Calculated properties

4H-SiC, nearest-neighbor P(Si)–N(i) pair, 4H polytype, charge +1, spin 1/2, on the quasi-cubic site of Si, about C1 symmetry, nucleus: Si with 4 C at 1.82 to 1.89 Å, 1.82 Å from the atom with the most spin by r2SCAN on HSE06 geometries => net spin within the atom's Voronoi cell 0.000 electrons
monoclinic HfO2, nearest-neighbor C(O)–C(O) pair, charge +1, spin 1/2, on the O site with 3 Hf at a mean 2.08 Å and the O site with 3 Hf at a mean 2.08 Å, about C1 symmetry, nucleus: C with 1 C at 1.30 Å and 3 Hf at 2.29 to 2.62 Å, part of the defect and with the most spin by r2SCAN on HSE06 geometries => net spin within the atom's Voronoi cell 0.266 electrons
c-Si, nearest-neighbor B(Si)–Mn(i) pair, charge +1, spin 5/2, about C3v symmetry, nucleus: Si with 4 Si at 2.35 to 2.36 Å, 4.64 Å from the atom with the most spin, mean of 3 alike by DFT-HSE06 => net spin within the atom's Voronoi cell 0.008 electrons, local s-channel spin population (PAW-sphere projection) 0.001 electrons, spin-up minus spin-down p occupation in the atom's PAW sphere 0.002 electrons
β-Si3N4, N(i) defect, charge -2, spin 1/2, about C1 symmetry, nucleus: Si with 4 N at 1.70 to 1.76 Å, 2.89 Å from the atom with the most spin by DFT-HSE06 (remark: this charge is never the stable one) => net spin within the atom's Voronoi cell -0.001 electrons, local s-channel spin population (PAW-sphere projection) -0.001 electrons, spin-up minus spin-down p occupation in the atom's PAW sphere -0.002 electrons, d-projected spin magnetization within the atom's PAW sphere 0.002 electrons
alpha-quartz SiO2 (P3_221), Ag(i) defect, charge +2, spin 1/2, about C2 symmetry, nucleus: Si with 4 O at 1.57 to 1.69 Å, 2.88 Å from the atom with the most spin, mean of 2 alike by DD-PBE0 on HSE06 geometries => net spin within the atom's Voronoi cell -0.002 electrons